DFT results

| formula | space group | case | method | remark | formation energy relative to that of off-center Mo on Co's site [eV] | ΔE_f relative to the most stable Mo site (Co-rich limit set by E_f = 0 for a native defect) [eV] | ΔE_f relative to the most stable Mo site (Si-rich limit set by E_f = 0 for a native defect) [eV] | ΔE_f relative to the most stable Mo site (midpoint chemical potentials) [eV] |
|---|---|---|---|---|---|---|---|---|
| CoSi₂ (cobalt disilicide) | No. 225 | complex formed by the Co vacancy and a Mo interstitial, in a hole beside the vacant site | DFT-r2SCAN | not checked against measurements | -0.32 | 1.22 | 0.28 | 0.75 |